Simulation summary

Within r2SCAN+rVV10, XeF₂ adsorbed on OH-terminated amorphous HfO₂ (6.7 OH nm⁻²) (not dissociated, surface concentration 0.84E14 cm-2) (remark: not checked against measurements; one small patch, and a learned potential made the glass; at best metastable, as a reacted form is lower in r2SCAN+rVV10) is found to have an energy of adsorption, negative when adsorption is favorable of -0.74 eV.

An ordered monolayer of the carboxylic acid C3H6O2 (R-COOH → RCOO* + ½ H2, R = ethyl) on clean (100) facet of TiN (packing density 4.48 molecules/nm², 2 per supercell) was studied in optB88-vdW on rev-vdW-DF2 geometries (remark: this kind of calculation missed its lab check; such changes were mostly too negative; noisy by about 0.05 eV), where its work function shift relative to the uncoated surface equals 0.15 eV.

Within HSE06+D3(BJ)//r2SCAN+rVV10, 6-atom Ag cluster on clean Ge(100), p(2×2) asymmetric-dimer reconstruction (putative global minimum, unreacted with the surface) (remark: the same calculation in r2SCAN+rVV10 missed its lab check; the program warned about an electronic state) is found to have a per-atom atomization energy of the supported cluster, to free atoms and the bare surface of 2.51 eV and a fragmentation energy, N → 4 + 2 atoms, both fragments adsorbed of 0.31 eV.

Within LC-ωPBE-D3(BJ)/SMD//B3LYP-D4, the aqueous cleavage of the Si-O bond of Si(OSiH3)(OH)2-OH (a cluster model of SiO2) by HF2⁻ (3 further explicit waters, etchant at 1 mol/L, associative path) (remark: this method missed its lab check) is found to have a ΔG of the reactant complex vs. separated reactants (25 °C) of 9.8 kJ/mol, a Gibbs energy of activation for TS1 measured from the separated reactants (Si-F formation and H transfer, 25 °C) of 52.7 kJ/mol, a G(first intermediate, adduct) − G(separated reactants) at 25 °C of 34.6 kJ/mol, a TS2 free energy vs. free reactants (2 H transfers, 25 °C) of 42.2 kJ/mol, a G(INT2, adduct) − G(separated reactants) at 25 °C of 32.5 kJ/mol and a ΔG‡ for Si-O bond cleavage via TS3 measured from the separated reactants at 25 °C of 38.6 kJ/mol.

Within a collision-limit estimate on r2SCAN-D4//PBE0-D3(BJ), the gas-phase reaction Rh(allyl)(CO)2 → Rh(CO)2 + allyl (remark: not checked against measurements) is found to have an upper bound on log10(k∞/s⁻¹) at 200 °C of -14.0, an upper bound on log10(k∞/s⁻¹) at 300 °C of -8.1 and an upper bound on log10(k∞/s⁻¹) at 400 °C of -3.9.

An inhibitor layer of (dimethylamino)trimethylsilane (bound by SiMe3(NMe2) + H* → SiC3H9* + C2H7N) on amorphous WO3 with 4.1 OH per nm² (a model of tungsten's native oxide) (1.46 nm² cell) was studied in optB88-vdW//r2SCAN+rVV10 (remark: r2SCAN+rVV10 missed its lab check on layers' densities and losses; one patch of a glass that a learned potential made; sensitive to the site), where its saturation coverage, until sites run out or further molecules gain over 1.0 eV less than the first equals 2.7 molecules per nm².

The reaction O-H* + HfCl4 → O-HfCl3* + HCl at a full inhibitor layer of butanethiol (bound by BuSH + OH* → C4H9S* + H2O; 5.2 per nm²), less one molecule per cell, on amorphous InGaZnO₄ with 6.9×10¹⁴ OH/cm² (1.16 nm² supercell) was studied in optB88-vdW//r2SCAN+rVV10 (remark: not checked against measurements; from a constrained structure, not a true saddle; one patch of a glass that a learned potential made; the slab has a lower form; the true top may be higher), where its ETS − E(separated reactants) equals -0.24 eV, its activation energy from the adsorbed state equals 0.72 eV and its transition-state energy difference between the inhibited and uninhibited surfaces (inhibited − uninhibited, each at its best site) equals 1.42 eV.

gaseous SiF3(dmp)⁺ (doublet, rearranged, cation of: (3-dimethylaminopropyl)trifluorosilane) was studied in ωB97X-D3(BJ), where its Hirshfeld partial charge on silicon equals 0.60 e, its least positive fluorine partial atomic charge (Hirshfeld) equals -0.18 e, its maximum F partial atomic charge (Hirshfeld) equals -0.16 e, its Hirshfeld spin on Si equals 0.00 and its Hirshfeld Nα − Nβ for each F atom equals 0.00.

Within DD-RSH-CAM, an As_Mo center in 2H-MoSe₂ (remark: this method missed its lab check) is found to have a (0/-) defect level above the top of the valence band of 0.60 eV and a (0/-) defect level below the bottom of the conduction band of 0.78 eV.

The band of the bend of GeH bonded to Ge and two Si (4 modes per cell) at the reacting site after the step Cl* + H* → HCl(g) (with one atom from each of two neighbouring top atoms that aren't dimerised (GeH-Cl and GeH-H); each site atom also has an outer H) on otherwise H-covered Si(001)-2×1 (2.4 nm² cell) was studied in rev-vdW-DF2 (remark: not checked against measurements; the product may have lower forms), where its IR intensity per cell with the field normal to the surface equals 0.3 km/mol.

Within r2SCAN-D4//ωB97X-D3(BJ), the reaction GeBrI(g) + e⁻ → GeBr⁺(g) + I(g) + 2e⁻ (remark: not checked against measurements) is found to have a thermodynamic threshold energy at 0 K of 10.19 eV.

A Cr_Si center in 4H-SiC (at a cubic (k) Si lattice site, total spin moment 2 μB in the 0 charge state and 3 μB in the -1 charge state) was studied in HISS + one-dimensional multiphonon theory with HSE06 coupling (remark: from an extrapolated curve; such values missed their lab check badly, and real capture can be far faster), where its direct nonradiative multiphonon electron capture cross section at T = 300 K, initial charge state 0 equals 2.5e-17 cm².

Within HISS, interstitial O in α-quartz SiO2 [P3221] (net spin 1 μB at charge -1 and 0 μB at charge -2, in a metastable form at charge -2) is found to have a total mass-weighted distortion ΔQ (-1/-2) of 3.76 amu^½ Å and a largest atomic displacement between the -1 and -2 charge states of 0.53 Å.

polar orthorhombic (Pca21) Hf0.5Zr0.5O2 with Gd on 6.25% of the cation sites, Ce on 3.12% of the cation sites and compensating vacancies on 1.56% of the O sites (stress-free, one quasi-random Zr15Hf14Gd2CeO63 cell, single domain, axis 1 the long one and 3 along the polarization as counted from fluorite) was studied in PBEsol (remark: not checked against measurements), where its elastic constant C44 equals 78 GPa, its elastic constant C55 equals 74 GPa and its elastic constant C66 equals 106 GPa.

Within r2SCAN+rVV10, a free-standing (010) film of 10 cation layers cut from β (C2/m) Ga2O3 (indexed on a 12.2 × 3.0 × 5.8 Å cell, with 3 HCl taken up on each face per 69 Å² cell) (remark: not checked against measurements; sensitive to the arrangement of H) is found to have a layer-averaged cation Bader charge (cation layer 7, numbered from the side with the higher vacuum level) of 1.96 e, a layer-averaged cation Bader charge (cation layer 8, numbered from the side with the higher vacuum level) of 1.96 e, a layer-averaged cation Bader charge (cation layer 9, numbered from the side with the higher vacuum level) of 1.96 e and a layer-averaged cation Bader charge (cation layer 10, numbered from the side with the higher vacuum level) of 1.87 e.

Within HISS, an O vacancy with added F near the interface of amorphous HfO2 on amorphous In3GaZn2O8 (1.2 Å into the amorphous In3GaZn2O8 from interface 1) (remark: one site in one model; the defect moves or rebonds away from this site; a lower structure may be missing; not checked against measurements) is found to have a ΔE_pass relative to F₂ molecules, EF at mid-gap of a-In₃GaZn₂O₈ (negative = exothermic) of -3.20 eV and a defect passivation energy using HF precursor, 1/2 H₂ released, mid-gap Fermi level of amorphous In₃GaZn₂O₈ (negative = energy released) of -0.16 eV.